First-principles data

Formula; System; Functional; Remark; Formation energy with H₂O(g) and H₂(g) as reference states [eV]
atomic O adsorbed on Ru(10-15) precovered with 0.6 cymene per nm²; 1.69 nm² cell, cymene: p-cymene; optB88-vdW//rev-vdW-DF2; "the same calculation in rev-vdW-DF2 missed its lab check on clean surfaces; the search may have missed a lower arrangement of the layer"; -0.88